{"compound": "beta-gallium sesquioxide", "space_group": "C2/m", "system": "(N_O–V_O) defect complex, ground-state configuration along the migration path", "method": "PBEsol", "remark": "a rival form or path lies close; not checked against measurements", "minimum principal component of the elastic dipole tensor, charge state +1, Fermi level at the valence band maximum (positive for expansion) [eV]": 1.2, "P_2 (principal elastic dipole components ordered P_1 ≤ P_2 ≤ P_3, positive = expansive), q = +1, E_F = E_VBM [eV]": 3.9, "elastic dipole tensor, max. principal value (q = +1, E_F at VBM, > 0 for expansion) [eV]": 6.5}